DFT results

When GaGeO₃ in P3̄1m is calculated with DFT-PBEsol, the enthalpy of formation is -1.7 eV/atom.
We ran DFT-r2SCAN on LuRu₂ in Fd3̄m and found that its enthalpy of formation is -0.4 eV/atom.
When MgZn₃S₄ in P4̄3m is calculated with PET-MAD-S 1.6 (machine-learned potential), the enthalpy of formation is -1.2 eV/atom.
We ran OFR2 on TiNb₂GaC₃ in R3m (remark: doubtful: it includes the strain energy of another functional's geometry) and found that its enthalpy of formation is -0.2 eV/atom.